First-principles data

When Cu (space group Fm-3m) (in compression along [110], other stresses relaxed) is calculated with r2SCAN (remark: past the first instability in r2SCAN), the transverse strain ε⊥ orthogonal to [001] and the load under an applied compressive strain of 20% is 0.0 %, the transverse strain ε⊥ orthogonal to [001] and the load under an applied compressive strain of 22% is -0.5 %, the transverse strain ε⊥ orthogonal to [001] and the load under an applied compressive strain of 24% is 0.6 %, the transverse strain ε⊥ orthogonal to [001] and the load under an applied compressive strain of 26% is -0.1 %, the transverse strain ε⊥ orthogonal to [001] and the load under an applied compressive strain of 28% is 1.5 % and the transverse strain ε⊥ orthogonal to [001] and the load under an applied compressive strain of 30% is 0.9 %.
When the etch step (*Ge)2(*SiH)GeH + Cl2(g) → (*Ge)2GeHCl + *SiHCl (Cl2 breaking the Ge-Si dimer bond) on Si0.5Ge0.5(100)-(2×1), with one H on each dimer atom (1.22 nm² cell) is calculated with transition-state theory on rev-vdW-DF2//r²SCAN+rVV10 (remark: r2SCAN+rVV10 missed its lab check on barriers; a lower path may exist; one random arrangement of the alloy), the lg(r/s⁻¹) per free surface site at 25 °C, starting from the gas at a pressure of 1 Torr is 3.5, the lg(r/s⁻¹) per free surface site at 250 °C, starting from the gas at a pressure of 1 Torr is 3.3, the lg(r/s⁻¹) per free surface site at 600 °C, starting from the gas at a pressure of 1 Torr is 3.3, the log10 of the rate constant (s⁻¹) from the adsorbed state at 25 °C is 9.3, the log10 of the rate constant (s⁻¹) from the adsorbed state at 250 °C is 10.7 and the log10 of the rate constant (s⁻¹) from the adsorbed state at 600 °C is 11.4.
When a S_Al substitutional defect at the Σ7 (321)[-111] symmetric tilt GB in RuAl (CsCl type) (1.00 nm² per solute atom) is calculated with RPBE (remark: not checked against measurements), the change in ideal work of separation per segregant atom, Rice-Wang thermodynamic model, segregant at its most favourable site on either fracture surface (negative if embrittling) is -1.08 eV.
We ran PBE0-D3(BJ) on the gas-phase reaction ZnCl → Zn + Cl and found that its BDE_298 is 220.7 kJ mol⁻¹ and its ΔS_rxn at 298 K and 1 bar is 82 J/(mol K).
When the gas-phase reaction SnCl3(OEt) → SnHCl3 + MeCHO is calculated with transition-state theory on ωB97M(2)//PBE0-D3(BJ) (remark: not checked against measurements), the log10 k∞ (s⁻¹) at 200 °C is -10.3, the log10 k∞ (s⁻¹) at 300 °C is -6.2 and the log10 k∞ (s⁻¹) at 400 °C is -3.2.
When the surface reaction Mo(NH)Cl2(ads) → Mo(NH)Cl(ads) + Cl(ads) on the Mo/N-terminated (001) plane of β-Mo2N is calculated with optB88-vdW//rev-vdW-DF2 (remark: the same calculation in rev-vdW-DF2 missed its lab check; the top lies below the separated reactants or products), the activation energy from the adsorbed reactant is -0.01 eV.
We ran a collision-limit estimate on PBE0-D3(BJ) on the gas-phase reaction [InCl3]2 → 2 InCl3 (remark: not checked against measurements) and found that its upper-bound log10 k(p→∞) at 200 °C, with k in s⁻¹ is 4.9, its upper-bound log10 k(p→∞) at 300 °C, with k in s⁻¹ is 7.3 and its upper-bound log10 k(p→∞) at 400 °C, with k in s⁻¹ is 9.0.
We ran binary-encounter-Bethe (BEB) theory on Hartree-Fock orbitals with an ωB97M-V threshold on gaseous CoHCl2 (name: dichlorohydridocobalt) (remark: not checked against measurements; Hartree-Fock's electronic state may differ from DFT's) and found that its 12 eV total electron ionisation (EI) cross-section is 0.0881 Å², its 15 eV total electron ionisation (EI) cross-section is 1.15 Å², its 20 eV total electron ionisation (EI) cross-section is 3.34 Å², its 30 eV total electron ionisation (EI) cross-section is 6.24 Å², its 50 eV total electron ionisation (EI) cross-section is 8.70 Å² and its 70 eV total electron ionisation (EI) cross-section is 9.25 Å².